Computed values

1. rhombohedral Hg1 In4 Sb4 Se1 in R3m, +1.6% [11-20] uniaxial strain: r2SCAN volume 34.5 Å³/atom
2. orthorhombic Nb1 Ta1 W2 in Pmmm, under biaxial strain of +1.5% in the (001) plane: SevenNet-0 (machine-learned potential) energy relative to the unstrained cell 5.163 meV/atom, mean in-plane stress, positive in tension 3.177 GPa
3. tetragonal trimanganese dinitride in I4/mmm, +3% [001] uniaxial strain: LDA (remark: not the ground state) theoretical band gap 0.00 eV
4. Fe3PtNi4 in C2/m, -3% biaxial strain in the (010) plane: EAM (force field) volume 11.1 Å³/atom
5. triclinic Au1 Ca1 In4 Ir1 Sr1 in P1: HSE12 theoretical band gap 0.00 eV
6. orthorhombic Ca2 S2 Se1 Te1 in Pmm2: HSE06+D3(BJ) theoretical band gap 0.00 eV
7. tetragonal Al1 Co6 Ga1 in P4/mmm: r2SCAN net magnetic moment 1.19 μB/atom
8. orthorhombic carbon bisulfide in Cmce, external pressure of 1 GPa: rev-vdW-DF2 volume 22.6 Å³/atom
9. TiMoCo5Pt in Pmm2: PBEsol bulk modulus 268 GPa
10. triclinic Au1 Br6 Se2 in P-1, external pressure of 1 GPa: MS-B86bl theoretical band gap 0.00 eV
11. rhombohedral Ag2 Cl6 In1 Na1 in R3: r2SCAN shear modulus (Hill average) 9.40 GPa, Young's modulus (Hill average) 25.82 GPa, elastic constant C11 51.57 GPa, elastic constant C12 33.00 GPa, elastic constant C13 26.48 GPa
12. trigonal Pt2 Se4 Te2 Zr1 in P3m1: rev-vdW-DF2 volume 23.6 Å³/atom
13. orthorhombic Ag2 Ca1 S4 Si1 in Pmn21: LAK (remark: doubtful: it includes the strain energy of another functional's geometry) formation energy -1.00 eV/atom
14. Ag4Ga4SeSTe6 in Pm: r2SCAN (remark: doubtful: it includes the strain energy of another functional's geometry) formation energy -0.16 eV/atom
15. trigonal Ca2 Mg1 O3 in P-3m1: rigid-ion Morse (force field) volume 12.2 Å³/atom
16. KHSe in P21/m, on the lattice of RbHSe: PBEsol (remark: doubtful) mean distance to the nearest neighbour 2.025 Å